aqueous half-reaction [RuO(H2O)5]²⁺ + H⁺ + e⁻ ⇌ [Ru(OH)(H2O)5]²⁺ | r²SCAN-D4/SMD//B3LYP-D4 with no outer waters (remark: the same calculation in ωB97M-V/SMD missed its lab check; the method's mean absolute error on like measurements is 0.26 V) | E⁰ vs. standard hydrogen electrode 0.68 V
aqueous half-reaction [Ru(C3H4N2)(H2O)5]³⁺ + e⁻ ⇌ [Ru(C3H4N2)(H2O)5]²⁺, ligand, in any protonation state: imidazole | LC-ωPBE-D3(BJ)/SMD//B3LYP-D4 with no outer waters and a literature proton hydration energy (remark: the same calculation in ωB97M-V/SMD missed its lab check; the method's mean absolute error on like measurements is 0.44 V) | E⁰ vs. standard hydrogen electrode 0.67 V
aqueous half-reaction [Te(OH)6] + 2 H⁺ + 2 e⁻ ⇌ [TeO(OH)2(H2O)] + 2 H2O | LC-ωPBE-D3(BJ)/SMD//B3LYP-D4 with no outer waters (remark: the same calculation in ωB97M-V/SMD missed its lab check; the method's mean absolute error on like measurements is 0.44 V) | E⁰ vs. standard hydrogen electrode 0.95 V
aqueous half-reaction [MoF5(OH)]⁻ + e⁻ ⇌ [MoF5(OH)]²⁻ | LC-ωPBE-D3(BJ)/SMD//B3LYP-D4 with no outer waters and a literature proton hydration energy (remark: the same calculation in ωB97M-V/SMD missed its lab check; the method's mean absolute error on like measurements is 0.44 V) | E⁰ vs. standard hydrogen electrode 0.26 V
aqueous half-reaction [RuF3(OH)(H2O)2] + e⁻ ⇌ [RuF3(OH)(H2O)2]⁻ | ωB97M-V/SMD//B3LYP-D4 with 12 explicit outer waters (remark: the method's mean absolute error on like measurements is 0.19 V) | E⁰ vs. standard hydrogen electrode 0.88 V
the aqueous half-reaction [Ru(NH3)3(H2O)3]³⁺ + e⁻ ⇌ [Ru(NH3)3(H2O)3]²⁺ | LC-ωPBE-D3(BJ)/SMD//B3LYP-D4 with no outer waters and a literature proton hydration energy (remark: the same calculation in ωB97M-V/SMD missed its lab check; the method's mean absolute error on like measurements is 0.44 V) | E⁰ vs. standard hydrogen electrode 0.42 V
aqueous half-reaction [IrCl(H2O)5]³⁺ + e⁻ ⇌ [IrCl(H2O)5]²⁺ | PBE0-D3(BJ)/SMD//B3LYP-D4 with no outer waters and a literature proton hydration energy (remark: the same calculation in ωB97M-V/SMD missed its lab check; the method's mean absolute error on like measurements is 0.38 V; a structure keeps a stray imaginary mode) | E⁰ vs. standard hydrogen electrode 2.63 V
aqueous half-reaction [CrF3(H2O)3] + e⁻ ⇌ [CrF3(H2O)2]⁻ + H2O | ωB97M-V/SMD//B3LYP-D4 with 12 explicit outer waters (remark: the method's mean absolute error on like measurements is 0.19 V) | E⁰ vs. standard hydrogen electrode -0.91 V
the aqueous half-reaction [MoO3F(H2O)2]⁻ + H⁺ + e⁻ ⇌ [MoOF(OH)3]⁻ + H2O | PBE0-D3(BJ)/SMD//B3LYP-D4 with 12 explicit outer waters (remark: the method's mean absolute error on like measurements is 0.19 V) | E⁰ vs. standard hydrogen electrode 0.10 V
aqueous half-reaction [MoOCl(OH)2(H2O)2] + H⁺ + e⁻ ⇌ [MoCl(OH)3(H2O)2] | ωB97M-V/SMD//B3LYP-D4 with no outer waters (remark: this method missed its lab check; the method's mean absolute error on like measurements is 0.49 V) | E⁰ vs. standard hydrogen electrode -0.08 V
aqueous half-reaction [Mn(OH)3(H2O)3] + e⁻ ⇌ [Mn(OH)3(H2O)]⁻ + 2 H2O | ωB97M-V/SMD//B3LYP-D4 with no outer waters and a literature proton hydration energy (remark: this method missed its lab check; the method's mean absolute error on like measurements is 0.49 V) | E⁰ vs. standard hydrogen electrode 0.02 V
aqueous half-reaction [Pt(OH)3(H2O)3]⁺ + 2 H⁺ + 2 e⁻ ⇌ [Pt(OH)(H2O)3]⁺ + 2 H2O | r²SCAN-D4/SMD//B3LYP-D4 with no outer waters (remark: the same calculation in ωB97M-V/SMD missed its lab check; the method's mean absolute error on like measurements is 0.26 V) | E⁰ vs. standard hydrogen electrode 0.75 V
the aqueous half-reaction [MoO(OH)2(H2O)3]⁺ + H⁺ + e⁻ ⇌ [Mo(OH)3(H2O)3]⁺ | ωB97M-V/SMD//B3LYP-D4 with 12 explicit outer waters (remark: the method's mean absolute error on like measurements is 0.19 V) | E⁰ vs. standard hydrogen electrode 0.00 V
the aqueous half-reaction [VOF4(OH)]²⁻ + H⁺ + e⁻ ⇌ [VOF4]²⁻ + H2O | ωB97M-V/SMD//B3LYP-D4 with no outer waters (remark: this method missed its lab check; the method's mean absolute error on like measurements is 0.49 V) | E⁰ vs. standard hydrogen electrode 1.56 V
aqueous half-reaction [MoO2(OH)2(H2O)] + e⁻ ⇌ [MoO(OH)4]⁻ | ωB97M-V/C-PCM//B3LYP-D4 with no outer waters and a literature proton hydration energy (remark: the same calculation in ωB97M-V/SMD missed its lab check) | E⁰ vs. standard hydrogen electrode 0.12 V
the aqueous half-reaction [Cu(NCS)(H2O)5]⁺ + e⁻ ⇌ [Cu(NCS)(H2O)3] + 2 H2O, ligand, in any protonation state: thiocyanate | LC-ωPBE-D3(BJ)/SMD//B3LYP-D4 with no outer waters and a literature proton hydration energy (remark: the same calculation in ωB97M-V/SMD missed its lab check; the method's mean absolute error on like measurements is 0.44 V) | E⁰ vs. standard hydrogen electrode 0.83 V
aqueous half-reaction [MoOF5]⁻ + H⁺ + e⁻ ⇌ [MoF5(OH)]⁻ | r²SCAN-D4/SMD//B3LYP-D4 with no outer waters (remark: the same calculation in ωB97M-V/SMD missed its lab check; the method's mean absolute error on like measurements is 0.26 V) | E⁰ vs. standard hydrogen electrode -0.25 V
aqueous half-reaction [Ru(HO2)2(H2O)4]²⁺ + e⁻ ⇌ [Ru(HO2)2(H2O)4]⁺, ligand, in any protonation state: peroxide | LC-ωPBE-D3(BJ)/SMD//B3LYP-D4 with no outer waters and a literature proton hydration energy (remark: the same calculation in ωB97M-V/SMD missed its lab check; the method's mean absolute error on like measurements is 0.44 V) | E⁰ vs. standard hydrogen electrode 1.41 V
aqueous half-reaction [Ru(OH)(H2O)5]²⁺ + e⁻ ⇌ [Ru(OH)(H2O)5]⁺ | PBE0-D3(BJ)/SMD//B3LYP-D4 with 12 explicit outer waters (remark: the method's mean absolute error on like measurements is 0.19 V) | E⁰ vs. standard hydrogen electrode -0.35 V
aqueous half-reaction [RuF(OH)4(H2O)]⁻ + e⁻ ⇌ [RuF(OH)4(H2O)]²⁻ | ωB97M-V/C-PCM//B3LYP-D4 with no outer waters and a literature proton hydration energy (remark: the same calculation in ωB97M-V/SMD missed its lab check) | E⁰ vs. standard hydrogen electrode -0.55 V
aqueous half-reaction [Cu(C2H3O2)2(H2O)3] + e⁻ ⇌ [Cu(C2H3O2)2]⁻ + 3 H2O, ligand, in any protonation state: acetate | r²SCAN-D4/SMD//B3LYP-D4 with 12 explicit outer waters (remark: the method's mean absolute error on like measurements is 0.30 V) | E⁰ vs. standard hydrogen electrode -0.11 V
the aqueous half-reaction [MoOF2(OH)2]⁻ + H2O + H⁺ + e⁻ ⇌ [MoF2(OH)3(H2O)]⁻ | PBE0-D3(BJ)/SMD//B3LYP-D4 with no outer waters (remark: the same calculation in ωB97M-V/SMD missed its lab check; the method's mean absolute error on like measurements is 0.38 V) | E⁰ vs. standard hydrogen electrode -0.63 V
aqueous half-reaction [AsO(OH)3] + 2 H⁺ + 2 e⁻ ⇌ [As(OH)3] + H2O | r²SCAN-D4/SMD//B3LYP-D4 with no outer waters (remark: the same calculation in ωB97M-V/SMD missed its lab check; the method's mean absolute error on like measurements is 0.26 V) | E⁰ vs. standard hydrogen electrode 0.55 V
aqueous half-reaction [VOF2(HF)(H2O)2]⁺ + e⁻ ⇌ [VF3(OH)(H2O)2] | ωB97M-V/C-PCM//B3LYP-D4 with no outer waters and a literature proton hydration energy (remark: the same calculation in ωB97M-V/SMD missed its lab check) | E⁰ vs. standard hydrogen electrode 2.36 V
aqueous half-reaction [Co(C6H5N3)(H2O)5]³⁺ + e⁻ ⇌ [Co(C6H5N3)(H2O)5]²⁺, ligand, in any protonation state: benzotriazole | PBE0-D3(BJ)/SMD//B3LYP-D4 with 12 explicit outer waters (remark: the method's mean absolute error on like measurements is 0.19 V) | E⁰ vs. standard hydrogen electrode 1.94 V
the aqueous half-reaction [SnF3(OH)3]²⁻ + 2 H⁺ + 2 e⁻ ⇌ [SnF3(OH)]²⁻ + 2 H2O | ωB97M-V/SMD//B3LYP-D4 with 12 explicit outer waters (remark: the method's mean absolute error on like measurements is 0.19 V) | E⁰ vs. standard hydrogen electrode 0.01 V
half-cell reaction [Ir(OH)$_3$(H$_2$O)$_3$]⁺ + H⁺ + e⁻ → [Ir(OH)$_2$(H$_2$O)$_4$]⁺ in water | PBE0-D3(BJ)/SMD//B3LYP-D4 with 12 explicit outer waters (remark: the method's mean absolute error on like measurements is 0.19 V) | E⁰ vs. standard hydrogen electrode 0.94 V
aqueous half-reaction [MoO3Cl]⁻ + 2 H2O + H⁺ + e⁻ ⇌ [MoOCl(OH)3(H2O)]⁻ | PBE0-D3(BJ)/SMD//B3LYP-D4 with no outer waters (remark: the same calculation in ωB97M-V/SMD missed its lab check; the method's mean absolute error on like measurements is 0.38 V) | E⁰ vs. standard hydrogen electrode -0.20 V
aqueous half-reaction [MoOF3(H2O)2] + H⁺ + e⁻ ⇌ [MoF3(OH)(H2O)2] | PBE0-D3(BJ)/SMD//B3LYP-D4 with no outer waters (remark: the same calculation in ωB97M-V/SMD missed its lab check; the method's mean absolute error on like measurements is 0.38 V) | E⁰ vs. standard hydrogen electrode -0.24 V
aqueous half-reaction [VO(H2O)5]²⁺ + H⁺ + e⁻ ⇌ [V(OH)(H2O)5]²⁺ | LC-ωPBE-D3(BJ)/SMD//B3LYP-D4 with no outer waters (remark: the same calculation in ωB97M-V/SMD missed its lab check; the method's mean absolute error on like measurements is 0.44 V) | E⁰ vs. standard hydrogen electrode 0.65 V
the aqueous half-reaction [Co(C3H4N2)(H2O)5]³⁺ + e⁻ ⇌ [Co(C3H4N2)(H2O)5]²⁺, ligand, in any protonation state: imidazole | ωB97M-V/C-PCM//B3LYP-D4 with no outer waters and a literature proton hydration energy (remark: the same calculation in ωB97M-V/SMD missed its lab check; a ligand is largely a radical, so the oxidation state is only formal; a species may have a lower form) | E⁰ vs. standard hydrogen electrode 2.61 V
the aqueous half-reaction [Cu(OH)3(H2O)]⁻ + H⁺ + e⁻ ⇌ [Cu(OH)2]⁻ + 2 H2O | r²SCAN-D4/SMD//B3LYP-D4 with no outer waters (remark: the same calculation in ωB97M-V/SMD missed its lab check; the method's mean absolute error on like measurements is 0.26 V) | E⁰ vs. standard hydrogen electrode 0.77 V